Simulation summary

| Compound | Symmetry | System | Method | Remark | Result |
|---|---|---|---|---|---|
| Sc₅Bi₄S | I4/mmm, no. 139 | - | PBEsol | - | formation energy per atom -0.92 eV/atom |
| Cu₃AgZn₂Si₂S₈ | C2, no. 5 | - | M08-SO | - | calculated direct band gap 4.787 eV |
| Ba₂SrCdTe₄ | Imma, no. 74 | Imma order with 62% unlike pairs | LDA | doubtful: it includes the strain energy of another functional's geometry | formation energy per atom -1.33 eV/atom |
| IrSbTe | P2₁3, no. 198 | +1% biaxial strain in the (111) plane | HSE06 | - | calculated direct band gap 1.674 eV; hole conductivity effective mass (directional harmonic mean) 0.257 m0; energy difference ΔE with respect to the unstrained lattice 3.633 meV/atom; mean biaxial stress (tension positive) 2.643 GPa |
| YFe₂CoC | P4/mmm, no. 123 | - | HSE06 | - | calculated band gap 0.00 eV |
| VAl₂Fe | I4̄m2, no. 119 | - | PBEsol | - | average DOS within approximately ±0.4 eV of the Fermi level 0.929 states/eV per atom; near-EF spin polarization 11.37 %; highest spin magnetic moment among all atomic sites 0.781 μ_B; energy relative to the I4/mmm ordering -50.77 meV/atom |
| FeCoPd₄ | P2₁/m, no. 11 | - | r2SCAN | - | density 10.66 g/cm3; average nearest-neighbour interatomic distance 2.639 Å; unit cell dimension a 4.704 Å; b 5.407 Å; unit-cell parameter c 6.620 Å; β (conventional cell) 91.22 degrees |
| CrHfF₆ | R3̄, no. 148 | - | PBEsol | - | net spin moment 0.50 μB/atom |